With DFT (r2SCAN), we obtain for substitutional Nb on the Ni site in amorphous Ni55W45 (averaged over sites) (remark: not checked against measurements; a learned potential made the glass; only 2 sites gave a value; sites were chosen for an easy hop of the host's atom) an attractive interaction energy with a neighbouring Ni vacancy (negative if repulsive) of 0.19 eV.